Computed values

ScInNb2S8 [P2] by HSE06 (remark: doubtful: the cell and its end members may not have kept one structure) → excess enthalpy over a mechanical mixture of P2/c ScNbS4 and P2/c InNbS4 4.161 meV per atom